Within r2SCAN on r2SCAN+rVV10 geometries, an unsupported 6-cation-layer (100) slab cleaved from ferroelectric o-Hf<sub>0.5</sub>Zr<sub>0.5</sub>O<sub>2</sub> (Pca21) (polar axis c, Hf and Zr in alternate planes, 1×2 cell, bare, doped with 1 Ta for Hf and 1 N for O per 51 Å² cell, dopants in the outermost cation layer at the face with the lower vacuum level before doping) (remark: the same calculation in r2SCAN+rVV10 missed its lab check; the doped film is only metastable; the doped film is only metastable with the dopants in the middle) is found to have a segregation energy from the film center, negative if favorable of -0.694 eV per Ta.